Calculated properties

At the DFT-HSE06 level, the Al(Si)–F(i) complex in alpha-quartz SiO2 (μ_tot(q = 0) = 0 μB, μ_tot(q = -1) = 1 μB) (remark: the same atoms are lower as another defect; a lower electronic state was found; one vibration describes it poorly; such values missed their lab check) shows a HR factor, q = 0, starting at the q = -1 geometry of 50, an effective phonon frequency ħΩ for charge state 0 in the 0/-1 configuration coordinate diagram of 53 meV, a HR factor, q = -1, starting at the q = 0 geometry of 97 and an effective phonon frequency ħΩ for charge state -1 in the 0/-1 configuration coordinate diagram of 48 meV.